| formula | symmetry | system | functional | remark | result |
|---|---|---|---|---|---|
| gas-phase dissociative electron attachment e⁻ + Nb(NtBu)(NEt2) → Nb(NEt2) + NtBu⁻ | - | - | B2GP-PLYP-D3(BJ)//ωB97X-D3(BJ) | not checked against measurements; a ground state's spin is unsure | thermochemical threshold Eth(0 K) 5.25 eV |
| clean W(110) | - | surface W atom (bonded to 10 W, and to C of the adsorbate; level with the adsorbate-free surface's top heavy atom) beside intact adsorbed aniline, coverage 0.88 per nm² | r²SCAN ΔSCF on r²SCAN+rVV10 geometries | its lab check passed, but had no case like this | EB(W 4f7/2) (EF = 0, calibrated to one experimental line) 31.17 eV; XPS chemical shift of W 4f7/2 from the substrate component -0.22 eV; W 4f7/2 XPS shift due to initial-state effects, measured from the substrate's own peak -0.10 eV; final-state (screening) contribution to the W 4f7/2 binding energy shift from the substrate line -0.12 eV |
| Σ41 (540)[001] symmetric tilt grain boundary in diamond-cubic Si | - | - | r²SCAN | may depend on the cell's size | largest cavity radius, center to nearest nucleus 2.55 Å |
| Si2CN4 | Aea2 | Gd on Si's site | DD-RSH-CAM | this method missed its lab check; 4f levels left out | transition level ε(0/-) measured from the VBM 1.79 eV; transition level ε(0/-) measured down from the CBM 5.68 eV |